Simulation summary

Task: estimate the r2SCAN ΔSCF on r2SCAN+rVV10 geometries result for a Si atom (in SiH3; bonded to 3 H, and to Si of the surface) of reacted SiH3(NMe2) (split into SiH3 (on Si) and C2H6N (on Si)) on bare Si(100), with buckled dimers (p(2×2)) (coverage 0.85 per nm²) (remark: not checked against measurements; other products may be lower).
Answer: core-level Si 2p3/2 binding-energy shift (relative to Si bonded to 3 H and N in gaseous SiH3(NMe2)) -1.73 eV, initial-state part of the Si 2p3/2 shift (relative to Si bonded to 3 H and N in gaseous SiH3(NMe2)) 0.54 eV and final-state (screening) part of the Si 2p3/2 shift (relative to Si bonded to 3 H and N in gaseous SiH3(NMe2)) -2.27 eV